{"formula": "(010) LiB13C2 surface", "sg": "Imma", "case": "outermost layer a half-occupied layer of LiB, subsurface B", "xc": "DFT-r2SCAN", "outward displacement of the outermost Li atoms relative to the slab centre [angstrom]": -0.42, "outward displacement of the outermost B atoms relative to the slab centre [angstrom]": -0.41}
{"formula": "rock salt BaS", "case": "V_S center", "xc": "r²SCAN+rVV10 with HSE06 band edges", "remark": "further charges may be stable", "300 K emission peak width (FWHM) for capture of a VBM hole by the +1 charge state [eV]": 0.44}
{"formula": "(010) SrRuO3 surface", "sg": "C2221", "case": "outermost layer a half-occupied layer of Sr2O2, subsurface 2 O", "xc": "DFT-r2SCAN", "outward displacement of the outermost Sr atoms relative to the slab centre [angstrom]": -0.35, "outward displacement of the outermost O atoms relative to the slab centre [angstrom]": -0.23}
{"formula": "(10-11) MgZr4C3 surface", "sg": "R-3m", "case": "outermost layer Zr, subsurface C, Mg, Zr, Zr, C and C", "xc": "DFT-r2SCAN", "E_vac − EF [eV]": 3.05}
{"formula": "Ga2O3", "sg": "C2/m", "case": "C_i diffusion, β-phase, 4+ charge state", "xc": "DFT-r2SCAN", "migration energy barrier along the [0 1 0] direction [eV]": 1.43, "upper-bound estimate of the (0 0 1) in-plane migration energy barrier [eV]": 1.91, "Em (3D, upper bound) [eV]": 2.13}
{"formula": "Cu2InAlSe4", "sg": "I-4", "case": "Cu_In center", "xc": "DFT-HSE06", "(0/-1) charge transition level above the VBM [eV]": 0.32, "(0/-1) charge transition level below the CBM [eV]": 1.15, "(-1/-2) charge transition level above the VBM [eV]": 0.94, "(-1/-2) charge transition level below the CBM [eV]": 0.52}
{"formula": "h-BN", "case": "nearest-neighbor C_B–V_B pair", "xc": "PBE0", "(0/-1) charge transition level above the VBM [eV]": 2.99, "(-1/-2) charge transition level above the VBM [eV]": 4.39}
{"formula": "Hf2NiAl8", "sg": "P4/mmm", "case": "(001) surface, ending in HfAl over 2 Al and HfAl", "xc": "DFT-r2SCAN", "E_vac − EF [eV]": 4.13}
{"formula": "α-NaFeO2-type KBiS2", "case": "S_i center", "xc": "r²SCAN+rVV10 with HSE06 band edges", "remark": "further charges may be stable", "number of unpaired electrons per defect of charge +4": 0.00, "number of unpaired electrons per defect of charge +3": 1, "number of unpaired electrons per defect of charge +2": 0.00, "number of unpaired electrons per defect of charge 0": 0.00}
{"formula": "ZrP2O7", "sg": "Pnnm", "case": "Mn_Zr center", "xc": "r²SCAN with HSE06 band edges", "remark": "further charges may be stable; The perfect crystal gains by a distortion that a defect or a carrier set off in another calculation, so it is probably unstable at 0 K, and these numbers are for the undistorted form", "ZPL position for hole capture by a center of charge -2 [eV]": 3.50, "relaxation energy for hole capture in charge state -2 [eV]": 1.55, "mean phonon energy of the q → q + 1 hole-capture transition with q = -2 [meV]": 61, "classical barrier ΔEb for non-radiative hole capture in the -2 charge state [eV]": 0.62, "PL peak position for radiative hole capture by the -2 charge state [eV]": 1.95, "300 K emission peak width (FWHM) for capture of a VBM hole by the -2 charge state [eV]": 0.79}
{"formula": "(010) SrSeO3 surface", "sg": "Pnma", "case": "outermost layer O, subsurface SrSeO, from the bulk band edges", "xc": "DFT-HSE06", "CBM depth below vacuum [eV]": 1.99}
{"formula": "Ba4Nb2O9", "sg": "P63/m", "case": "Ti_Nb center", "xc": "r²SCAN with HSE06 band edges", "emission FWHM at room temperature for electron capture in charge state 0 [eV]": 0.70}
{"formula": "Ag2Al2TeS3", "sg": "C2", "case": "(110) surface, ending in Te over Al, from the bulk band edges", "xc": "DFT-HSE06", "CBM depth below vacuum [eV]": 3.83}
{"formula": "(110) Co3Al2B2 surface", "sg": "Cmmm", "case": "outermost layer Al, subsurface B", "xc": "DFT-r2SCAN", "outward displacement of the outermost Al atoms relative to the slab centre [angstrom]": -0.08}
{"formula": "3C-SiC", "sg": "F-43m", "case": "Al on Si's site next to interstitial H", "xc": "DFT-HSE06", "remark": "shallow levels aren't counted", "charge state with the lowest formation energy at every EF in the gap [e]": 0}
{"formula": "Cs3IO5", "sg": "Cmcm", "case": "Sr_Cs center, Wyckoff position 8e at (0.27, 0, 0)", "xc": "r²SCAN with HSE06 band edges", "(+1/0) charge transition level above the VBM [eV]": 2.78, "(+1/0) charge transition level below the CBM [eV]": 1.20, "(0/-1) charge transition level above the VBM [eV]": 3.12, "(0/-1) charge transition level below the CBM [eV]": 0.86}